DFT results

| formula | symmetry | case | theory | remark | result | observed |
|---|---|---|---|---|---|---|
| PtLi2Cl6(0001) surface | P-31m | - | r2SCAN+rVV10 | - | ionization energy 7.84 eV | - |
| Rh2Ba | Imma | - | r2SCAN | - | net magnetic moment μ 0.45 Bohr magnetons per atom | - |
| KP4N7 | Pmn2_1 | - | r2SCAN | - | crystal density 3.08 g/cc; energy relative to competing phases -30 meV/atom; cohesive energy 4.64 eV per atom | - |
| Ce2N2Te | P-3m1 | - | r2SCAN+rVV10 | - | ΔEf -1.75 eV per atom | - |
| SnInF3 | P2_12_12_1 | against: Si | G0W0 from r2SCAN | - | computed Eg^QP (G₀W₀) 3.75 eV | - |
| AuLiSb(311) surface | F-43m | - | r2SCAN | - | surface energy γ 0.73 J m-2 | - |
| beryllium-doped GaSb with a dopant concentration of 10^19.75 cm⁻³, annealed at 550 °C after growth at 700 °C, an anion share of 0.95 and a hydrogen partial pressure of 10^−0.5 bar | - | - | Our DFT code (r2SCAN) | in holes, at the solubility limit | log10 of the doping limit in cm⁻³ 20.67 | - |
| Al4SiC4 | P63mc | - | r2SCAN | - | ΔEf -0.09 eV per atom | - |
| Pt3In/Ru(0001), 170 °C, 10000 Pa | - | - | VASP (RPBE) | - | minimum energy change for swapping with a second-layer atom 1.16 eV; O + H activation energy Ea 0.84 eV; ΔE‡(OH + H) 0.64 eV; log10(cleaning time/s) 0.24 | - |
| IrFeCaSi2 | I-4m2 | - | r2SCAN | - | maximum on-site magnetic moment 2.15 Bohr magnetons; saturation magnetic polarisation Js 0.00 T; magnitude of the spin polarisation P at the Fermi energy 0.0 %; min(E_non-FM) − EFM -74 meV per magnetic atom | - |
| RhTeBr | P-3m1 | - | vdW-DF-cx | - | cell volume per atom 24.0 A^3/atom | - |
| NbC/AlN/GaN stack at −0.5% strain with a 10-ML-thick barrier and In in monolayer 4 of the channel | - | - | Our DFT code (LDA) | planes in order from the GaN | carrier density per unit area 16.6 10¹²/cm²; φb,mean 2.20 eV; minimum nitride-plane buckling 0.56 angstrom; depth of the 2DEG 7.60 angstrom; intersubband spacing 1.05 eV | - |
| cubic barium stannate | Pm-3m | ion: H, by: interstitial, directions: 1 | r2SCAN (on a learned potential's structures, which DFT didn't relax again where its forces were small, with any size correction from that potential's own relaxations) | - | activation energy for interstitial hydrogen hopping 0.40 eV | - |
| Ir2AlB2 | I4/mmm | (101) surface | PBE | - | work function Φ 4.29 eV | - |
| Cu2CsSe2 | I4/mmm | - | PBE | - | computed band-gap energy 0.00 eV | - |
| lead dioxide | P-3m1 | - | HSE06 | - | computed band-gap energy 1.35 eV | PbO2 (β, P42/mnm): optical gap = 1.7 eV |
| Ga4As2Se3 | Imm2 | - | r2SCAN+rVV10 | - | cell volume per atom 23.9 A^3/atom | - |
| CdCaSi | P6_3/mmc | - | PBEsol | - | cell volume per atom 22.4 A^3/atom | - |
| Ag3TaS4 | P-43m | - | the study of doping limits (r2SCAN+rVV10, against HSE06's band edges) | - | p-type dopability limit above the valence band edge 0.10 eV; n-type doping limit below the CBM 1.10 eV; lesser of the p-type doping limit above EV and the n-type doping limit below EC 0.10 eV | - |
| Ca6GaBiO2 | Fm-3m | - | r2SCAN | - | ΔEf -1.71 eV per atom | - |
| HfO2: polar orthorhombic HfO2 with 1 N added and 3 O removed, in charge state −1, structure acccff | - | - | Our DFT code (PBEsol) | - | E − E_start -0.30 eV | - |
| HfSc2O4I2(01-13) surface | P-3m1 | - | r2SCAN+D4 | - | surface energy γ 0.28 J m-2 | - |
| BiSr2F | P2_1/c | - | r2SCAN | - | cell volume per atom 31.3 A^3/atom | - |
| hexagonal gadolinium oxide | P-3m1 | - | r2SCAN | - | ΔEf -3.69 eV per atom | Gd2O3 (Ia-3): formation enthalpy = -1819.6 kJ/mol (298.15 K) |